1. trigonal LaYTeO<sub>6</sub> (P-31c, #163): r²SCAN bulk modulus B<sub>0</sub> 124 GPa
2. monoclinic GdLu<sub>3</sub>S<sub>6</sub> (P2<sub>1</sub>/m, #11): r²SCAN bulk modulus B<sub>0</sub> 80 GPa
3. tetragonal Ni<sub>5</sub>SiSb (P4/mmm, #123): r²SCAN bulk modulus B<sub>0</sub> 179 GPa
4. cubic Ru<sub>2</sub>VGe (Fm-3m, #225): r²SCAN bulk modulus B<sub>0</sub> 258 GPa
5. trigonal PrAlSi<sub>2</sub> (P-3m1, #164): r²SCAN bulk modulus B<sub>0</sub> 81 GPa
6. tetragonal Fe<sub>2</sub>NiInN (P4/mmm, #123): r²SCAN bulk modulus B<sub>0</sub> 166 GPa
7. orthorhombic Mg<sub>6</sub>ZnGa<sub>5</sub> (Cmmm, #65): r²SCAN bulk modulus B<sub>0</sub> 56 GPa
8. trigonal Ta<sub>2</sub>Ru (P-3m1, #164): r²SCAN bulk modulus B<sub>0</sub> 250 GPa
9. rhombohedral SrNi(SeO<sub>4</sub>)<sub>2</sub> (R-3, #148): r2SCAN+U bulk modulus B<sub>0</sub> 61 GPa
10. tetragonal Rh<sub>2</sub>Pt<sub>3</sub>Cu (P4/mmm, #123): r²SCAN bulk modulus B<sub>0</sub> 245 GPa
11. trigonal CaCu<sub>2</sub>AgAs<sub>2</sub> (P-3m1, #164): r²SCAN bulk modulus B<sub>0</sub> 75 GPa
12. orthorhombic AuSi (Cmcm, #63): r²SCAN bulk modulus B<sub>0</sub> 65 GPa
13. rhombohedral ordered Ta<sub>1.5</sub>Nb<sub>1.5</sub>Pt (R32, #155): r²SCAN bulk modulus B<sub>0</sub> 227 GPa
14. tetragonal Na<sub>2</sub>PdH<sub>4</sub> (I4/mmm, #139): r²SCAN bulk modulus B<sub>0</sub> 24 GPa
15. tetragonal Y<sub>4</sub>IrPd<sub>3</sub> (P4/mmm, #123): r²SCAN bulk modulus B<sub>0</sub> 105 GPa
16. cubic Nb<sub>6</sub>InSn (Pm-3, #200): r²SCAN bulk modulus B<sub>0</sub> 166 GPa